Computed values

* HfW2O6(11-1) in No. 14: RPBE RPBE molecular adsorption energy of CH4 -0.14 eV
* Zn12ScZrTi4O7N11(010) in No. 7: RPBE RPBE molecular adsorption energy of CH4 -0.19 eV